Task: estimate the DD-r2SCANH with spin-orbit coupling result for Ag₃PS₄ (space group Pmn2₁).
Answer: difference between the lowest direct and fundamental band gaps (E_dir − Eg) in DD-r2SCANH 0.00 eV

Task: estimate the DD-r2SCANH with spin-orbit coupling result for CuC₄N₃ (space group P1).
Answer: difference between the lowest direct and fundamental band gaps (E_dir − Eg) in DD-r2SCANH 0.06 eV

Q: What does DD-r2SCANH with spin-orbit coupling give for the strontium hafnium nitride SrHfN₂ (space group P4/nmm)?
A: The difference between the lowest direct and fundamental band gaps (E_dir − Eg) in DD-r2SCANH is 0.00 eV.

Task: estimate the DD-r2SCANH with spin-orbit coupling result for the cesium barium hydride Cs₂BaH₄ (space group P4₂/ncm).
Answer: difference between the lowest direct and fundamental band gaps (E_dir − Eg) in DD-r2SCANH 0.00 eV

Q: What does DD-r2SCANH with spin-orbit coupling give for LiAsH₂ (space group C2)?
A: The difference between the lowest direct and fundamental band gaps (E_dir − Eg) in DD-r2SCANH is 0.60 eV.

Task: estimate the DD-r2SCANH result for Li2SiS3 (space group Cmc21).
Answer: difference between the lowest direct and fundamental band gaps (E_dir − Eg) in DD-r2SCANH 0.23 eV

Task: estimate the DD-r2SCANH with spin-orbit coupling result for PbSi₂O₅ (space group C2).
Answer: difference between the lowest direct and fundamental band gaps (E_dir − Eg) in DD-r2SCANH 0.68 eV

Q: What does DD-r2SCANH give for γ-Li₃PS₄?
A: The difference between the lowest direct and fundamental band gaps (E_dir − Eg) in DD-r2SCANH is 0.00 eV.

Q: What does DD-r2SCANH with spin-orbit coupling give for CoRh(BO3)2 (space group R-3)?
A: The difference between the lowest direct and fundamental band gaps (E_dir − Eg) in DD-r2SCANH is 0.02 eV.

Q: What does DD-r2SCANH with spin-orbit coupling give for the lithium niobium tungsten oxide LiNbWO₆ (space group R3)?
A: The difference between the lowest direct and fundamental band gaps (E_dir − Eg) in DD-r2SCANH is 0.03 eV.

Task: estimate the DD-r2SCANH result for α-B₂O₃ (space group P3₁21).
Answer: difference between the lowest direct and fundamental band gaps (E_dir − Eg) in DD-r2SCANH 0.27 eV

Q: What does DD-r2SCANH with spin-orbit coupling give for LiBa2(BO3)F2 (space group Pmc21)?
A: The difference between the lowest direct and fundamental band gaps (E_dir − Eg) in DD-r2SCANH is 0.00 eV.